Calculated properties

HfTe₅(021) (Cmcm)/CdTe(110) (F4̄3m)
functional: r2SCAN+rVV10
shortest distance across: 3.02 Å
interface dipole: -0.31 eV

PdAs₂(111) (Pa3̄)/WSe₂(0001) (P6₃/mmc)
functional: r2SCAN+rVV10
shortest distance across: 2.51 Å
interface dipole: 0.60 eV

Zr₅Si₃(101̄0) (P6₃/mcm)/PrScO₃(100) (Pnma)
functional: r2SCAN+rVV10
shortest distance across: 2.03 Å
interface dipole: 0.57 eV

V₃Sb(111) (Pm3̄n)/HfO₂(111) (Fm3̄m)
functional: r2SCAN+rVV10
shortest distance across: 1.97 Å
interface dipole: 0.12 eV

MoTe₂(001) (P2₁/m)/HfO₂(101) (P4₂/nmc)
functional: r2SCAN+rVV10
shortest distance across: 3.19 Å
interface dipole: -0.54 eV

TiAl(101) (P4/mmm)/Al₂TiO₅(011) (Cmcm)
functional: r2SCAN+rVV10
shortest distance across: 2.01 Å
interface dipole: 0.77 eV

VTc(111) (Pm3̄m)/Mg₄Nb₂O₉(0001) (P3̄c1)
functional: r2SCAN+rVV10
shortest distance across: 1.92 Å
interface dipole: 1.58 eV

Pnma YF3(010) on Pm-3m SrZrO3(100)
functional: r2SCAN+rVV10
shortest distance across: 2.09 Å
interface dipole: 2.23 eV